DFT results

GeZrO4 (#7) by PBEsol -> min. optical phonon freq. at Γ (imag. as negative) 107.7 cm-1, mean electronic dielectric constant ε∞ 4.964, long-wavelength refractive index n∞ averaged over polarisation directions 2.228
CaBa3Br8 (#221) by PBE -> min. optical phonon freq. at Γ (imag. as negative) -32.86 cm-1, mean electronic dielectric constant ε∞ 3.318, long-wavelength refractive index n∞ averaged over polarisation directions 1.821, extraordinary minus ordinary refractive index 0.000
Li6CS (P-6m2) by PBE -> min. optical phonon freq. at Γ (imag. as negative) 88.79 cm-1
GaAu3Ag3Sb (#160) by PET-OMat-S (machine-learned potential) -> min. optical phonon freq. at Γ (imag. as negative) 16.40 cm-1
B2 ZnAu (#221), +2% biaxial strain in the (001) plane, other dimensions held by PET-MAD-S 1.6 (machine-learned potential) -> min. optical phonon freq. at Γ (imag. as negative) 111.7 cm-1
CoRu4 (#166) by PET-OMat-S (machine-learned potential) -> min. optical phonon freq. at Γ (imag. as negative) 87.51 cm-1
Ag5Ca (#191) by AM05 -> min. optical phonon freq. at Γ (imag. as negative) 37.72 cm-1
Pb2SSe (R-3m), +3% biaxial strain in the (11-20) plane, other dimensions held by PBE -> min. optical phonon freq. at Γ (imag. as negative) -57.57 cm-1
CdMgSSe (#156), +1.2% biaxial strain in the (10-10) plane by PBE -> min. optical phonon freq. at Γ (imag. as negative) 59.18 cm-1
4H-SiC, -2% uniaxial strain along [11-20] by MACE-MPA-0 (machine-learned potential) -> min. optical phonon freq. at Γ (imag. as negative) 183.3 cm-1
ZnO (#129) by PBE+D3(BJ) -> min. optical phonon freq. at Γ (imag. as negative) -199.4 cm-1
SbNbO4 (#33) by PBEsol -> min. optical phonon freq. at Γ (imag. as negative) 46.57 cm-1, mean electronic dielectric constant ε∞ 6.373, long-wavelength refractive index n∞ averaged over polarisation directions 2.524; vs experiment: refractive index 2.419 (stibiocolumbite, at 589 nm, middle principal value, natural mineral, may contain Ta)
ZrSSe (#156) by optB88-vdW -> min. optical phonon freq. at Γ (imag. as negative) 112.7 cm-1
Cd3SeTe2 (#156), at 1.5 GPa by PBE+D3 -> min. optical phonon freq. at Γ (imag. as negative) 19.31 cm-1
AlInN2 (#26), +2.4% biaxial strain in the (001) plane, other dimensions held by PET-OMat-S (machine-learned potential) -> min. optical phonon freq. at Γ (imag. as negative) 95.50 cm-1
Zn2SSe (#31) by PET-MAD-S 1.6 (machine-learned potential) -> min. optical phonon freq. at Γ (imag. as negative) 68.36 cm-1
CaBe3O4 (#121) by r2SCAN+rVV10 -> min. optical phonon freq. at Γ (imag. as negative) 263.2 cm-1
WC-type MoN (P-6m2) by PBE -> min. optical phonon freq. at Γ (imag. as negative) 477.3 cm-1
CdI2-type PtSe2, -0.75% biaxial strain in the (0001) plane by LDA -> min. optical phonon freq. at Γ (imag. as negative) 167.1 cm-1
SnTiS4, 2D sheet by PBE -> min. optical phonon freq. at Γ (imag. as negative) -131.5 cm-1
MnGeO4 (Cmmm) by PBE (remark: not the ground state) -> min. optical phonon freq. at Γ (imag. as negative) 107.4 cm-1
InAg2Mg (#225), on the lattice of MgAg2Cd by vdW-DF-C09 -> min. optical phonon freq. at Γ (imag. as negative) 103.1 cm-1
CuBiCl4 (Cmmm) by PBE -> min. optical phonon freq. at Γ (imag. as negative) -60.43 cm-1
antiperovskite AlTi3N, +1.5% uniaxial strain along [110] by MACE-MPA-0+D3(BJ) (machine-learned potential) -> min. optical phonon freq. at Γ (imag. as negative) 192.6 cm-1